DFT results

With r²SCAN+D3(BJ), we obtain for GeGaAsTe [P3m1] (remark: doubtful: the gap is so narrow that the bands may be inverted) a CBM effective mass of 0.21 m₀.
Calculations on Bi2La3Se [Immm] with PET-OMAD-S (machine-learned potential) yield an atomic volume of 32.8 Å³ per atom.